DFT results

Crystal & Space group & System & Method & Calculated band-gap energy [eV] \\
\hline
Pb$_{5}$S$_{2}$SeTe$_{2}$ & #107 & at 2 GPa & HSE06 hybrid DFT & 0.65 \\